Simulation summary

Formula	Symmetry	Theory	Result
C18H20CuN4O6	No. 2	r²SCAN+rVV10	electron mass (at 13° from c) 11 m_e; electron mass (at 14° from the normal to the bc plane) 28 m_e
C9H18S2Te	P21	r²SCAN+rVV10	electron mass (along a) 1.1 m_e; electron mass (along b) 7.0 m_e; electron mass (normal to the ab plane) 23 m_e
CsPbAs	R3m	r²SCAN+rVV10	electron mass (in the ab plane) 0.30 m_e; electron mass (along c) 1.1 m_e
TiHTeI	No. 160	r²SCAN+rVV10	electron mass (in the ab plane) 1.2 m_e; electron mass (along c) 0.83 m_e
PuScBr5	No. 11	r²SCAN+rVV10	electron mass (at 14° from a) 3.9 m_e; electron mass (along b) 4.4 m_e; electron mass (at 14° from the normal to the ab plane) 13 m_e
RaNi2(AsO4)2	R-3	r²SCAN+U	electron mass (in the ab plane) 0.39 m_e; electron mass (along c) 0.47 m_e
C15H18Cl2O	No. 5	r²SCAN+rVV10	electron mass (at 14° from the normal to the ab plane) 3.2 m_e; electron mass (at 14° from a) 9.1 m_e; electron mass (along b) 35 m_e
NiAgLiF4	No. 74	r²SCAN+U	electron mass (along c) 0.60 m_e; electron mass (along b) 0.60 m_e; electron mass (along a) 0.68 m_e
PdGeRuO6	No. 102	r2SCAN meta-GGA	electron mass (in the ab plane) 2.5 m_e; electron mass (along c) 5.0 m_e
BeCu2Br4	No. 121	r2SCAN meta-GGA	electron mass (in the ab plane) 0.29 m_e; electron mass (along c) 0.30 m_e
AlCdAgTe3	No. 8	r²SCAN+rVV10	electron mass (along b) 0.11 m_e; electron mass (at 6° from c) 0.16 m_e; electron mass (at 6° from the normal to the bc plane) 0.18 m_e
RbAuGa2Br8	P-3	r²SCAN+rVV10	electron mass (in the ab plane) 0.36 m_e; electron mass (along c) 0.33 m_e
Pb2EuI6	R-3m	r²SCAN+rVV10	electron mass (in the ab plane) 0.29 m_e; electron mass (along c) 9.1 m_e
Mg2ZnIrO6	R3	r2SCAN meta-GGA	electron mass (in the ab plane) 2.0 m_e; electron mass (along c) 2.2 m_e
LiTlZnSe2	C2/m	r2SCAN meta-GGA	electron mass (along b) 0.28 m_e; electron mass (at 3° from the normal to the bc plane) 0.30 m_e; electron mass (at 3° from c) 0.49 m_e
NaPuO5As	No. 15	r2SCAN meta-GGA	electron mass (along c) 1.8 m_e
InCu2LaO4	No. 164	r2SCAN meta-GGA	electron mass (in the ab plane) 0.37 m_e; electron mass (along c) 2.5 m_e
C10H8Cl3N3OS	No. 2	r²SCAN+rVV10	electron mass (at 19° from [1−10]) 2.2 m_e; electron mass (at 10° from [110]) 4.8 m_e
MnBa2B6O12	No. 148	r²SCAN+U	electron mass (in the ab plane) 0.64 m_e; electron mass (along c) 0.41 m_e
C4H4ILiO5	P21/c	r²SCAN+rVV10	electron mass (at 12° from c) 2.1 m_e; electron mass (at 12° from the normal to the bc plane) 4.9 m_e; electron mass (along b) 8.0 m_e
CuRa2O2Br	No. 166	r²SCAN+rVV10	electron mass (in the ab plane) 0.55 m_e; electron mass (along c) 0.48 m_e
PuLi2Cl6	No. 136	r2SCAN meta-GGA	electron mass (in the ab plane) 6.6 m_e
CrPdLiO4	No. 74	r²SCAN+U	electron mass (along b) 0.99 m_e; electron mass (along a) 1.1 m_e; electron mass (along c) 1.3 m_e
RhAgGeS4	No. 74	r2SCAN meta-GGA	electron mass (along a) 0.45 m_e; electron mass (along c) 0.58 m_e; electron mass (along b) 0.68 m_e